With r2SCAN+rVV10 with PBEsol's Born charges and ε∞, we obtain for (Ga, V) co-doped rutile TiO2 with 1 Ga and 1 V on Ti sites in 16 formula units (minimum-energy arrangement among those tried, cell and ions relaxed to zero stress, Cm, a ≤ b along the undistorted rutile axes, single-domain state, fixed cell, 0 K) (remark: this method missed its lab check; the cell is polar, so this may be a frozen ferroelectric's response; undoped rutile TiO2 comes out much too soft) a lowest principal static permittivity of 132, a middle principal static permittivity of 191 and a highest principal static permittivity of 193. With DFT-PBEsol, we obtain for a SrZrO3-based perovskite alloy with 1 In on the Zr sublattice and 1 F on the O sublattice per 8 formula units (0 K clamped monodomain response, lowest-energy atomic arrangement found, zero-stress geometry in P1, axes apc ≤ bpc ≤ cpc) (remark: the same calculation in r2SCAN+rVV10 missed its lab check; the cell is polar, so this may be a frozen ferroelectric's response) a lowest principal static permittivity of 28.0, a middle principal static permittivity of 31.0 and a highest principal static permittivity of 36.0.